Task: estimate the harmonic transition-state theory on r2SCAN+rVV10//rev-vdW-DF2 result for the reaction HCOOH* → HCOO* + H* on Ru(0001) precovered with 2.9 PF3 per nm² (1.02 nm² cell) (remark: the same calculation in rev-vdW-DF2 missed its lab check on clean surfaces' barriers).
Answer: lg(k_fwd/s⁻¹) at 200 °C 11.1, lg(k_fwd/s⁻¹) at 300 °C 11.5, lg(k_fwd/s⁻¹) at 400 °C 11.8 and log10 of the reverse reaction rate per site in s⁻¹ at unit coverages and 300 °C 1.4

Q: What does harmonic transition-state theory on optB88-vdW//rev-vdW-DF2 give for SiH2Cl2* → SiHCl2* + H* on Cl-precovered, Si-terminated CoSi2(111) (9.0 Cl/nm²) (slab area 1.12 × 10⁻¹⁴ cm² per cell) (remark: the same calculation in rev-vdW-DF2 missed its lab check on clean surfaces' barriers; the surface itself rearranges; the layer rearranges into a higher form than its reference, and a lower one may exist; may include a further rebuilding of the surface; a lower path may have been missed)?
A: The lg(k_fwd/s⁻¹) at 200 °C is -8.8, the lg(k_fwd/s⁻¹) at 300 °C is -5.3, the lg(k_fwd/s⁻¹) at 400 °C is -2.7, the log10 of the reverse reaction rate per site in s⁻¹ at unit coverages and 300 °C is 6.5 and the log10 of the reactive uptake coefficient at 300 °C, excluding site blocking by the layer is -18.0.

Task: estimate the harmonic transition-state theory on optB88-vdW//rev-vdW-DF2 result for CHC* → C2* + H* on Ru/Si-terminated CsCl-type RuSi(110) with 14.4 Si/nm² preadsorbed (slab area 0.97 × 10⁻¹⁴ cm² per cell) (remark: the same calculation in rev-vdW-DF2 missed its lab check on clean surfaces' barriers; an adsorbed state may be short-lived; the barrier may be too high, as the path starts above the reactants' lowest state; the surface itself rearranges).
Answer: lg(k_fwd/s⁻¹) at 200 °C -5.2, lg(k_fwd/s⁻¹) at 300 °C -1.9 and lg(k_fwd/s⁻¹) at 400 °C 0.5

Task: estimate the harmonic transition-state theory on r2SCAN+rVV10//rev-vdW-DF2 result for the reaction NiCl2* + H* → NiCl* + HCl* on Ni/Si-terminated NiSi(111) precovered with 2.6 H per nm² (1.16 nm² cell) (remark: the same calculation in rev-vdW-DF2 missed its lab check on clean surfaces' barriers; the layer rearranges into a higher form than its reference, and a lower one may exist; it may split as it lands; the barrier may be too low, as DFT didn't follow the whole path).
Answer: log10 of the forward rate constant in s⁻¹ at 200 °C, per site at unit coverages 0.0, log10 of the forward rate constant in s⁻¹ at 300 °C, per site at unit coverages 2.4 and log10 of the forward rate constant in s⁻¹ at 400 °C, per site at unit coverages 4.1

Q: What does harmonic transition-state theory on optB88-vdW//rev-vdW-DF2 give for the reaction Al(CH3)3* → Al(CH3)2* + CH3* on Al/Rh-terminated RhAl(110) precovered with 3.0 PF3 per nm² (1.01 nm² cell) (remark: the same calculation in rev-vdW-DF2 missed its lab check on clean surfaces' barriers; a bond is so stretched that an adsorbate may be little more than its pieces; an adsorbed state may be short-lived)?
A: The lg(k_fwd/s⁻¹) at 200 °C is 12.2, the lg(k_fwd/s⁻¹) at 300 °C is 12.3 and the lg(k_fwd/s⁻¹) at 400 °C is 12.4.

Q: What does harmonic transition-state theory on RPBE//rev-vdW-DF2 give for the reaction RuCp2* → Ru(cyclo[CCHCHCHCH])(Cp)* + H* on Al-terminated RuAl(100) precovered with 2.5 (Cp) per nm² (1.61 nm² cell) (remark: the saddle has no imaginary mode on a rigid slab; the barrier may be too low, as DFT didn't follow the whole path; DFT didn't follow the whole path; may be too fast, as any rise to the separated fragments isn't counted; the reactant is unbound in this method, so this means little)?
A: The lg(k_fwd/s⁻¹) at 200 °C is -14.2, the lg(k_fwd/s⁻¹) at 300 °C is -9.7 and the lg(k_fwd/s⁻¹) at 400 °C is -6.6.

Task: estimate the harmonic transition-state theory on rev-vdW-DF2 result for the decomposition of SiHCl3* to SiCl3* + H* over silicon-terminated tetragonal WSi2(112) with preadsorbed chlorine (8.0 atoms/nm²) (slab area 1.24 × 10⁻¹⁴ cm² per cell) (remark: this method missed its lab check on clean surfaces' barriers; the surface itself rearranges; the layer rearranges into a lower form than its reference; counts from the reactant's rearranged layer; the top may be too high, as its layer is in a higher form than the reactant's; may include a further rebuilding of the surface; may be too fast, as any rise to the separated fragments isn't counted).
Answer: lg(k_fwd/s⁻¹) at 200 °C -18.5, lg(k_fwd/s⁻¹) at 300 °C -13.2 and lg(k_fwd/s⁻¹) at 400 °C -9.5

Task: estimate the harmonic transition-state theory on optB88-vdW//rev-vdW-DF2 result for the reaction Al(CH3)2Cl* → Al(CH3)Cl* + CH3* on Al/Ir-terminated IrAl(110) precovered with 2.9 CH2CHCH2 per nm² (1.02 nm² cell) (remark: the same calculation in rev-vdW-DF2 missed its lab check on clean surfaces' barriers; no saddle, and the path may rise further; may be too fast, as any rise to the separated fragments isn't counted).
Answer: lg(k_fwd/s⁻¹) at 200 °C 8.8, lg(k_fwd/s⁻¹) at 300 °C 9.5, lg(k_fwd/s⁻¹) at 400 °C 9.9 and log10 of the reactive uptake coefficient at 300 °C, excluding site blocking by the layer 0.0

Task: estimate the harmonic transition-state theory on r2SCAN+rVV10//rev-vdW-DF2 result for HCO(ads) → CH(ads) + O(ads) on HfN(100) with mixed Hf/N termination (remark: the same calculation in rev-vdW-DF2 missed its lab check on barriers).
Answer: lg(k_fwd/s⁻¹) at 200 °C -1.2, lg(k_fwd/s⁻¹) at 300 °C 1.2, lg(k_fwd/s⁻¹) at 400 °C 2.9 and log10 of the reverse reaction rate per site in s⁻¹ at unit coverages and 300 °C -1.2

Task: estimate the harmonic transition-state theory on r2SCAN+rVV10//rev-vdW-DF2 result for the surface reaction NH3* + Cl* → NH2* + HCl* on the Si-terminated Mo5Si3(110) surface (remark: the same calculation in rev-vdW-DF2 missed its lab check on barriers).
Answer: log10 of the forward rate constant in s⁻¹ at 200 °C, per site at unit coverages -3.2, log10 of the forward rate constant in s⁻¹ at 300 °C, per site at unit coverages -0.5, log10 of the forward rate constant in s⁻¹ at 400 °C, per site at unit coverages 1.5 and log10 of the reverse reaction rate per site in s⁻¹ at unit coverages and 300 °C 7.9

Task: estimate the harmonic transition-state theory on optB88-vdW//rev-vdW-DF2 result for the reaction Mo((CH3)3CN)2(N(CH3)2)2* → Mo(CH3C(CH2)(CH3)N)((CH3)3CN)(N(CH3)2)2* + H* on Mo(321) precovered with 16.2 B per nm² (1.67 nm² cell) (remark: the same calculation in rev-vdW-DF2 missed its lab check on clean surfaces' barriers; an adsorbed state may be short-lived; the barrier may be far too high, as the path may not begin at the reactant's lowest pose; may be too fast, as any rise to the separated fragments isn't counted).
Answer: lg(k_fwd/s⁻¹) at 200 °C 0.7, lg(k_fwd/s⁻¹) at 300 °C 2.9 and lg(k_fwd/s⁻¹) at 400 °C 4.4

Task: estimate the harmonic transition-state theory on rev-vdW-DF2 result for the reaction Pt(CH3)2(cod)* → Pt(CH3)(cod)* + CH3* on Pt(111) (cod: 1,5-cyclooctadiene) (remark: this method missed its lab check on barriers; it probably has a faster way to split).
Answer: lg(k_fwd/s⁻¹) at 200 °C 7.6, lg(k_fwd/s⁻¹) at 300 °C 8.6, lg(k_fwd/s⁻¹) at 400 °C 9.3, log10 of the reverse reaction rate per site in s⁻¹ at unit coverages and 300 °C 2.2 and log10 of the reactive sticking coefficient at 300 °C 0.0